## thermal Ir ALD on Ir(111) with CpIr(butadiene) as the precursor and H₂O₂ as the co-reactant, doses: 10 Pa for 2 s then 100 Pa for 10 s, with 5 s purges
a mean-field microkinetic model on r2SCAN+rVV10//rev-vdW-DF2 (worse than guessing on published processes) results
remark: this model missed its lab check; the model has no sink for the precursor's carbon, so any that stays limits growth; no growth of Ir, with solid C favoured; that may be false, as this functional puts deposition too far uphill
net Ir gain per ALD cycle at a substrate temperature of 100 °C: 0.00 atoms/nm²
net Ir gain per ALD cycle at a substrate temperature of 200 °C: 0.00 atoms/nm²
net Ir gain per ALD cycle at a substrate temperature of 300 °C: 0.00 atoms/nm²

## ABC-type thermal ALD of IrSi (A = IrCl₃, B = SiH₄, C = H₂) on Si-terminated IrSi(011) (cell axes b < a < c), doses: 10 Pa for 2 s then 100 Pa for 10 s then 100 Pa for 10 s, with 5 s purges
a mean-field microkinetic model on rev-vdW-DF2 (worse than guessing on published processes) results
remark: this model missed its lab check; growth from the precursor alone may be false; some by-products' volatility is assumed; saturation is unsure, as dense layers rebuild the surface; self-limited growth, off the film's composition; the amount may depend on the film's assumed reach; growth may be false, as a reactant would probably just condense
net Ir gain per ALD cycle at a substrate temperature of 200 °C: 8.2 atoms/nm²
net Si gain per ALD cycle at a substrate temperature of 200 °C: 14 atoms/nm²